DFT results

At the r²SCAN level, W replacing Ga in cubic gallium arsenide (charge -1, atom: Ga with 4 As at 2.45 to 2.46 Å, 4.0 Å from the defect) shows a ground-state Bader charge of Ga of 0.64 e and a change in Ga Bader charge relative to the perfect crystal of -0.03 e.